DFT results

We ran CCSD(T)//ωB97X-D3(BJ) on gaseous InMe2(OSiH3) (name: dimethyl(siloxo)indium) (remark: not checked against measurements) and found that its vertical ionisation energy (VIE) is 9.77 eV, its adiabatic ionisation energy is 8.83 eV, its electron affinity (adiabatic) is 0.79 eV and its vertical detachment energy of the anion is 1.72 eV.